Calculations on orthorhombic iron nickel silicide FeNiSi (100) [Pnma] with r2SCAN yield a surface energy σ of 2.25 J/m².